DFT results

ordered W₀.₇₅Mo₀.₂₅O₃ (P4) | r2SCAN+rVV10 (remark: doubtful) | directionally averaged hole effective mass (harmonic mean) 1.604 m0
half-Heusler ScPtSb (F-43m) | PBEsol | directionally averaged hole effective mass (harmonic mean) 0.224 m0 | Hill shear modulus 58.81 GPa | modulus of elasticity (Hill average) 152.5 GPa | c11 189.3 GPa | c12 93.11 GPa